Computed values

Q: What does CCSD(T)//ωB97X-D3(BJ) give for the gas-phase dissociative electron attachment e⁻ + HfCp(OH)2 → HfCp(OH)⁻ + OH (remark: not checked against measurements)?
A: The thermochemical threshold at 0 K is 5.14 eV.